First-principles data

gaseous LuBr (name: lutetium monobromide) was studied in r2SCAN-D4//ωB97X-D3(BJ) (remark: not checked against measurements), where its ionisation energy (vertical) equals 6.82 eV and its adiabatic ionisation potential (AIP) equals 6.76 eV. The reaction SiH2(g) + CH3* → CH2(SiH3)* (insertion in a surface bond) at a surface C atom on otherwise H-covered (000-1) surface of 4H-SiC (C-H at a neighbouring site, 0.98 nm² periodic surface cell) was studied in transition-state theory on HSE06-D3(BJ)//r2SCAN+rVV10 (remark: not checked against measurements), where its log₁₀ of the first-order rate constant for reaction from the adsorbed state, in s⁻¹, at 1100 °C equals 9.5, its log₁₀ of the first-order rate constant for reaction from the adsorbed state, in s⁻¹, at 1350 °C equals 10.0 and its log₁₀ of the first-order rate constant for reaction from the adsorbed state, in s⁻¹, at 1600 °C equals 10.3. Within ωB97M-V/C-PCM//B3LYP-D4, the aqueous oxidation of the Ge-Ge bond of GeH2F-GeH3 (a cluster model of germanium) by HO2⁻ (3 further explicit waters, etchant at 1 mol/L, multistep oxidation) (remark: this method missed its lab check; the change with temperature is unreliable; probably too high, as this functional overestimates saddles with a long O-O bond; ωB97M-V's barriers for Ge and SiGe are far above those from measured etch rates) is found to have a log₁₀(k_TST/s⁻¹) per bond (80 °C, [etchant] = 1 M) of -0.1. the NH₃-covered Si-terminated (10-11) surface of hexagonal MoSi₂ (1.07 nm² of surface per periodic cell) was studied in rev-vdW-DF2, where its WF at 0.9 per nm² equals 4.24 eV and its q_Bader per adsorbate (average, 0.9 nm⁻²) equals -0.01 e. the gas-phase reaction La(OtBu)3 + NH3 → La(NH2)(OtBu)2 + tBuOH was studied in ωB97M-V//PBE0-D3(BJ) (remark: not checked against measurements), where its enthalpy of reaction at 298 K equals 89.7 kJ/mol, its reaction Gibbs free energy at 298 K and 1 bar equals 75 kJ/mol, its reaction Gibbs free energy at 500 K and 1 bar equals 62 kJ/mol and its reaction Gibbs free energy at 700 K and 1 bar equals 49 kJ/mol. O migration by the interstitial mechanism in RuAl in Pm-3m (at the highest saddle for diffusion in three dimensions, O next to 3 Al and 2 Ru) was studied in r2SCAN meta-GGA, where its minimum O-Al distance equals 1.81 angstrom, its minimum O-Ru distance equals 2.02 angstrom, its distance from O to the nearest ideal Ru lattice site equals 1.56 angstrom and its jump length of O equals 2.11 angstrom. The Sn–H complex (Sn_Ge–Hᵢ) in Ge (total magnetic moment 0 μB for q = +1 and 1 μB for q = 0, metastable configuration at q = +1) was studied in HISS (remark: one charge is never the lowest (negative U); the pair isn't bound at some charges; one charge would lose its carrier to a band; from an extrapolated curve; such barriers missed their lab check, and real ones can be far lower), where its classical thermal barrier for electron capture from the 1D configuration-coordinate model, starting charge state +1 equals 1.70 eV. Within r2SCAN-D4//ωB97X-D3(BJ), gas-phase protolytic ligand exchange between Rh(CH₂CHCH₂)₃ and (CH₃)₃CNH₂ forming Rh((CH₃)₃CNH)(CH₂CHCH₂)₂ and CH₃CHCH₂ (remark: the same calculation in ωB97M-V missed its lab check on transition metals' reaction enthalpies) is found to have a ΔH_rxn at 298 K of 71.2 kJ/mol. Within transition-state theory on optB88-vdW//r2SCAN+rVV10, the reaction [C3H4F3S]* + MoCl5 → Cl* + [C3H4F3S]MoCl4 at a full inhibitor layer of CF3C2H4SH (bound by CF3C2H4SH + NH2* → C3H4SF3* + NH3; 3.4 per nm²), less one molecule per cell, on amorphous Si₃N₄ with 4.3 NH₂ and 4.3 NH per 100 Å² of surface (supercell area 1.16 nm², p_gas = 10 Pa) (remark: not checked against measurements; its edge-sharing tetrahedra may be unusually reactive; one patch of a glass that a learned potential made; the reference layer relaxed to a lower form; the slab has a lower form; with estimated vibrations) is found to have a log10 of the site-normalized net reaction rate in s⁻¹ at 250 °C, with competing channels neglected of -1.2, a log10 of the site-normalized net reaction rate in s⁻¹ at 400 °C, with competing channels neglected of -1.2 and a log10 of the site-normalized net reaction rate in s⁻¹ at 550 °C, with competing channels neglected of -1.2. the wet-etch step in which HF and H₃O⁺ in water jointly break the Si-N bond of the SiCN cluster model Si(CH₃)₂(NH₂)-NHSiH₃ (3 additional explicit water molecules, 1 M preassociated etchant, associative pathway) was studied in r2SCAN-D4/SMD//B3LYP-D4 (remark: this method missed its lab check; in ωB97M-V/SMD it lies below a neighboring minimum, so is no barrier from that side), where its relative free energy of the second transition structure (H transfer) at 25 °C, with the sum of the isolated reactants set to zero equals -49.0 kJ/mol. Within LAK on r2SCAN geometries, an In atom (neighbours O at 2.07, 2.10, 2.14 and 2.18 Å; nearest metal Ga at 2.90 Å; 3.94 Å from the defect) with the most spin in its sphere at an O vacancy holding one H (charge 0; as H on metal; the missing O was bonded to 1 In and 2 Ga; nearest metals Ga at 1.8 Å, In at 2.1 Å, Ga at 2.7 Å, Ga at 3.5 Å and Ga at 3.6 Å) in amorphous In-Ga-O with In:Ga = 1:5 (remark: not checked against measurements; a learned potential made the glass; it may ionize in a larger cell; the isotropic part lacks core polarization; this form is never the stable one in HSE06) is found to have an a_iso(¹¹⁵In) of 5183 MHz, a ¹¹⁵In hyperfine interaction along the principal axis of weakest coupling of 5121 MHz, a ¹¹⁵In hyperfine interaction along the principal axis of second-strongest coupling of 5133 MHz and an A_max(¹¹⁵In) (hyperfine principal value of largest magnitude) of 5294 MHz. gaseous Co(CO)(NO)(PF3) (name: carbonyl(nitrosyl)(trifluorophosphine)cobalt) was studied in ωB97M-V//ωB97X-D3(BJ) (remark: spin-contaminated), where its Co 3d character of the orbital vacated on vertical ionization equals 55 %, its N 2p character of the orbital vacated on vertical ionization equals 19 %, its O 2p character of the orbital vacated on vertical ionization equals 15 % and its r_rms (ionized orbital, vertical ionization) equals 1.5 angstrom.